Task: estimate the ωB97M-V/SMD//B3LYP-D4 with no outer waters result for the aqueous species Cd(C3H2O4)(OH)(H2O)3⁻ (distorted trigonal bipyramidal, singlet, ligand bound by 1 carboxyl O; ligand, in any protonation state: malonate).
Answer: intrinsic atomic orbital charge on Cd 1.56 e, intrinsic atomic orbital charge on the malonate ligand -1.67 e, intrinsic atomic orbital charge on the hydroxide ligand -0.81 e, mean intrinsic atomic orbital charge per water ligand -0.03 e and intrinsic atomic orbital charge on the most positive H 0.420 e